First-principles data

1. Hf2RuSi2 (C2/m), (010) surface, 6.0 Å film: r2SCAN meta-GGA work function φ 4.29 eV
2. RbK2P (Fm-3m): HISS calculated band-gap energy 1.92 eV
3. monoclinic germanium carbide (P2/m): rVV10 atomic volume 15.6 A^3/atom
4. cubic Ir₂Ba (P4₃32): rev-vdW-DF2 DOS near E_F (about ±0.4 eV) 0.608 states/eV per atom
5. ZrCoBC (P4/nmm), (100) surface, 10.1 Å film: optB86b-vdW (remark: doubtful: it includes the strain energy of another functional's geometry) γ_surf 3.19 J/m2
6. trigonal PtSn₂TaSe₈ (P3m1), S-on-Se substitution (site 5 of 8), 1 in every 32 substituted: HSE06 hybrid DFT (remark: doubtful: it includes the strain energy of another functional's geometry) energy of substitution 0.12 eV
7. rhombohedral ZnCd₂MgTe₄ (R3m): r2SCAN meta-GGA a 9.076 Å, c 44.65 Å
8. Y8SbAs3Te4 (R-3m), neutral As vacancy, 32-atom cell, from the pure elements: r2SCAN meta-GGA E_f 4.67 eV
9. monoclinic Sr₂KCsSTe₂ (Cm): HSE06 hybrid DFT calculated band-gap energy 2.67 eV
10. rhombohedral GaCu₃Sc₂ (R-3m), Si-on-Ga substitution, 1 in every 4 substituted: SG4 energy of substitution -0.53 eV
11. MgHg3Zn2S6 (Cm), Cl substituting for S (next to 2 Hg and 2 Zn), 1 in 18: DFT (PBEsol) energy of substitution 0.33 eV
12. orthorhombic AsOF (Pna2₁), Sn-on-As substitution, 1 in every 8 substituted: r²SCAN+rVV10 net magnetic moment of the simulation cell (spin only) 1 Bohr magnetons, largest single-site spin moment (m_max) 0.399 Bohr magnetons